Simulation summary

| formula | symmetry | theory | result |
|---|---|---|---|
| AgGe₂AsS₆ | C2/c, #15 | r2SCAN | energy above the convex hull 88 meV atom⁻¹; cohesive energy Ec 3.35 eV per atom; crystal density 3.86 g/cm^3 |
| Mo₃ReBe₈ | P3m1, #156 | r2SCAN | ε1 at 633 nm 4.6; Im(ε) at 633 nm 32 |
| Sr₂ZnMoN₄ | Pmmn, #59 | r2SCAN | Zn 3d orbital occupancy per atom 9.9; VBM-referenced center of mass of the occupied Zn 3d partial DOS -5.94 eV; Mo 4d orbital occupancy per atom 3.9; VBM-referenced center of mass of the occupied Mo 4d partial DOS -3.55 eV; N 2p orbital occupancy per atom 4.4; VBM-referenced center of mass of the occupied N 2p partial DOS -2.10 eV |
| C11H17N5S2 | P-1 | r²SCAN+rVV10 shifted to the HSE06 gap | refractive index n at 44° from [100] (λ = 589 nm) 1.65; 589 nm refractive index along an indicatrix axis inclined at 32° to b 1.85; refractive index (589 nm, 41° from c) 2.33 |
| Sr₂PdZn₄Ge₃ | P-4m2, #115 | r2SCAN | crystal density 6.36 g/cm^3 |
| CaLaMgZn | P4mm, #99 | r2SCAN | single-crystal elastic constant C11 45.1 GPa; single-crystal elastic constant C12 25.9 GPa; single-crystal elastic constant C13 30.2 GPa; single-crystal elastic constant C33 38.3 GPa; single-crystal elastic constant C44 28.0 GPa; single-crystal elastic constant C66 28.7 GPa |
| KCl₂F₈ | I422, #97 | r2SCAN | Fermi-level DOS projected onto Cl 3p orbitals (per eV per Cl atom) 2.55; Fermi-level DOS projected onto F 2p orbitals (per eV per F atom) 0.75 |
| Pt₄Ag | I4/mmm, #139 | r2SCAN | theoretical band gap with SOC 0.00 eV |